DFT results

We ran r²SCAN on B2Si2Ge2AsP (space group P-4) and found that its formation energy is -0.1 eV atom⁻¹.

We ran vdW-DF2 on Ir2V (space group I41/amd) (remark: doubtful: it includes the strain energy of another functional's geometry) and found that its formation energy is -0.3 eV atom⁻¹.

We ran AM05 on Hg3CdSeSTe2 (space group Pm) (remark: doubtful: it includes the strain energy of another functional's geometry) and found that its formation energy is -0.2 eV atom⁻¹.

We ran r²SCAN on Y3CaLi2S6 (space group C2/m) and found that its formation energy is -2.2 eV atom⁻¹.

We ran rev-vdW-DF2 on an atomically thin sheet of VMoS4 (space group C2/m) (1 monolayer) and found that its formation energy is -0.9 eV atom⁻¹.

We ran GGA-PBEsol on Pt3PdFe (space group Cm) and found that its formation energy is -0.1 eV atom⁻¹.

When Ga2RuCa (space group R-3m) is calculated with TM (remark: doubtful: it includes the strain energy of another functional's geometry), the formation energy is -0.3 eV atom⁻¹.

We ran GGA-PBEsol on Ti12Al2SnPb (space group P3m1) and found that its formation energy is -0.3 eV atom⁻¹.

We ran r²SCAN on Hf2CN (space group P4/nmm) and found that its formation energy is -1.6 eV atom⁻¹.

When Ni4YSb2 (space group P42/mnm) is calculated with GGA-PBEsol, the formation energy is -0.5 eV atom⁻¹.

When ScZr3Mg3 (space group Cmcm) is calculated with SOGGA11, the formation energy is 0.0 eV atom⁻¹.

When La2PTe (space group R3m) is calculated with BEEF-vdW (remark: doubtful: it includes the strain energy of another functional's geometry), the formation energy is -1.6 eV atom⁻¹.

When Cr3Mo4 (space group I4/mmm) is calculated with GGA-PBEsol, the formation energy is 0.1 eV atom⁻¹.

We ran HSE on MgPdAu6 (space group Fmmm) (remark: doubtful: it includes the strain energy of another functional's geometry) and found that its formation energy is -0.3 eV atom⁻¹.

When SnNi2Y2 (space group Immm) is calculated with GGA-PBEsol, the formation energy is -0.6 eV atom⁻¹.

When Pb3SnSe2Te2 (space group Fmm2) is calculated with LDA (remark: doubtful: it includes the strain energy of another functional's geometry), the formation energy is -0.4 eV atom⁻¹.